Crystal; Space group; System; Method; Remark; Result
0.5 ML O(3-fold hollow)/Mo(110)-(2×1); -; "Zn atom (in C2H5Zn; bonded to C, and to 3 Mo of the surface) of reacted ZnEt2 (split into C2H5Zn (on Mo) and C2H5 (on Mo)), adsorbed at an areal density of 0.89/nm²"; RPBE ΔSCF on r2SCAN+rVV10 geometries; "not checked against measurements; other products may be lower"; core-level Zn 2p3/2 binding-energy shift (relative to Zn bonded to 2 C in gaseous ZnEt2, after adding the adsorbate-free surface's work function) -1.98 eV
GaAs (F-43m) with Si on 3.12% of the Ga sites (6.9×10²⁰ cm⁻³); -; periodic array of neutral dopants, at the undoped r2SCAN lattice, no spin-orbit coupling; r²SCAN; "the same calculation in HSE06 missed its lab check; the sampled k-points may miss some valleys"; "Fermi level relative to the valence band maximum 1.600 eV; blue shift of the absorption edge 0.724 eV; m*_opt (electrons) 0.200 m_e; unscreened plasma frequency 2.17 eV"
Rh (elemental rhodium); #225; substitutional Sn (Rh site) at the 1/2⟨110⟩ dislocation of edge character, b = 1/2⟨110⟩, ξ ∥ ⟨112⟩, (111) glide plane, defect repeated periodically every 9.3 Å along the line; GGA-PBEsol; -; "Sn nearest-neighbour distance at the dislocation core 2.62 Å; q_Löwdin(Sn) at the dislocation core -0.22 e; distance of the lowest-energy site from the dislocation core centre 3.0 Å; excess Voronoi volume of the lowest-energy site, evaluated in the undecorated dislocation core 6.7 %"
MoCl4* + H* → MoCl3* + HCl* on Si-terminated Mo3Si(110); -; -; rev-vdW-DF2; "the saddle is only one stage's, and another may be higher; DFT didn't follow the whole path"; "stretched Mo-Cl bond length in the TS geometry (bond breaking) 2.62 Å; length of the forming Cl-H bond in the transition state 1.52 Å; transition-state imaginary-mode wavenumber with immobile slab atoms, sign dropped 783 1/cm; Bader charge on the adsorbate in the transition state (net) -1.11 e; ZPE correction to Ea,fwd -0.11 eV"
F interstitial in amorphous In-Ga-O (In:Ga = 2:1); -; fluorine incorporated as fluoride, bridging gallium (1.98 Å) and indium (2.30 Å), defect charge -1; r²SCAN; a learned potential made the glass; "highest harmonic wavenumber of the defect with the host atoms frozen 405 1/cm; Bader charge of that F -0.81 e"
Ni2Al3 intermetallic; #164; Ru substituting for Ni; GGA-PBEsol; not checked against measurements; "formation energy relative to the most stable Ru site in the extreme Ni-rich limit, where a native defect has zero formation energy 0.77 eV; formation energy relative to the most stable Ru site in the extreme Al-rich limit, where a native defect has zero formation energy 0.00 eV; formation energy relative to the most stable Ru site, at the midpoint of the chemical potential range 0.31 eV"
amorphous InGaZnO_x (In/Ga/Zn molar ratio 1/3/2); -; "In atom (neighbours O at 2.04, 2.08, 2.08, 2.24 and 2.25 Å; nearest metal Ga at 3.06 Å; 5.02 Å from the defect) at an O vacancy (charge +1; the missing O was bonded to 3 Ga; nearest metals Ga at 1.7 Å, Ga at 1.8 Å, Ga at 1.9 Å, Zn at 3.5 Å and Zn at 3.5 Å)"; HSE06 on r2SCAN geometries; "a learned potential made the glass; this form is never the stable one in HSE06"; "integrated s spin density within the atom's PAW sphere 0.002 electrons; α minus β p-electron population in the atom's PAW sphere 0.001 electrons; d-projected spin population within the atomic PAW sphere 0.001 electrons"
originally adsorbate-free amorphous HfO2 following oxygen-to-bromine exchange (5.0 O removed per nm², 2 Br added per O removed); -; reaction O(surface) + 2 HBr(g) → 2 Br(surface) + H2O(g), 1.20 nm² supercell; r2SCAN+rVV10; "not checked against measurements; a rebuilt layer, which a real surface needn't reach; one patch of a glass that a learned potential made"; "mean energy of reaction for building up this coverage from zero -1.35 eV; average reaction energy from 2.5 per nm² to this coverage -0.65 eV"
the Σ57 (227)[1-10] symmetric tilt grain boundary in fcc Ir; -; -; r²SCAN; -; r_max of interstitial sites (site centre to nearest nucleus) 2.14 Å
Si0.5Ge0.5(100)-(2×1), with one H on each dimer atom; -; "etch step (*Si)SiF3 + HF(g) → *SiH + SiF4(g) (HF breaking the last Si-Si back bond; once the site has reacted with 2 HF), at a site where one Si atom starts bonded to F at 1.58, F at 1.59, F at 1.59, Si at 2.33 Å, 1.22 nm² cell"; transition-state theory on HSE06-D3(BJ)//r2SCAN+rVV10; "r2SCAN+rVV10 missed its lab check on barriers; one random arrangement of the alloy"; "log10 of the gas-surface reaction rate per open site in s⁻¹ at 1 Torr and 25 °C, gas phase as the initial state -20.2; log10 of the gas-surface reaction rate per open site in s⁻¹ at 1 Torr and 250 °C, gas phase as the initial state -10.5; log10 of the gas-surface reaction rate per open site in s⁻¹ at 1 Torr and 600 °C, gas phase as the initial state -5.2; log10 of the unimolecular rate constant in s⁻¹ at 25 °C, adsorbed state to transition state -14.4; log10 of the unimolecular rate constant in s⁻¹ at 250 °C, adsorbed state to transition state -3.2"
an isolated pair of neutral C and As atoms; -; lowest electronic state found, relative to the separate atoms; scalar-relativistic ωB97M-V; not checked against measurements; "pair interaction energy at an interatomic distance of 0.125 Å 9441.5 eV; pair interaction energy at an interatomic distance of 0.15 Å 6804.1 eV; pair interaction energy at an interatomic distance of 0.2 Å 3869.6 eV; pair interaction energy at an interatomic distance of 0.25 Å 2431.4 eV; pair interaction energy at an interatomic distance of 0.3 Å 1650.5 eV; pair interaction energy at an interatomic distance of 0.35 Å 1161.4 eV"
polar α-In2Se3-type monolayer Ga2S3 covered with a monolayer of PtS2; -; 1×1 on 1×1 unit cells, mismatch taken up by the polar layer, its dipole directed away from PtS2, which is on the side with sixfold coordination; optB86b-vdW; not checked against measurements; "VBO (PtS2 − polar layer) 0.603 eV; E_VBM(PtS2) − E_vac(below the polar layer) -4.759 eV; ΔEC (PtS2 − polar layer) 0.482 eV; PtS2 conduction band edge position versus the vacuum level outside the polar layer's bottom surface -3.135 eV"